Computed values

When Ca1 Cd2 Se4 Zn1 [R3m] (pressurized to 4 GPa) is calculated with GW (G0W0@r2SCAN), the calculated lowest direct band-gap energy E_dir is 2.059 eV.
When Ga1 In1 O6 Sn1 Sr1 [R3] (fixed SrAlInSnO6 cell) is calculated with HSE06, the calculated lowest direct band-gap energy E_dir is 3.722 eV.